Computed values

With rev-vdW-DF2, we obtain for SnGeS2Se2 (Cm) (+1% biaxial strain in the (100) plane) a mean atomic volume of 23.2 Å³/atom.
Calculations on Co2NiAl5 (No. 107) (uniaxial [100] strain of +1.2%) with DFT-r2SCAN yield a mean atomic volume of 12.3 Å³/atom.
Calculations on CuAgGa4As2Te4 (No. 21) (pressurized to 2 GPa) with DFT-PBEsol yield a mean atomic volume of 25.6 Å³/atom.
With SevenNet-0 (machine-learned potential), we obtain for CuGeP2 (No. 8) a mean atomic volume of 19.4 Å³/atom.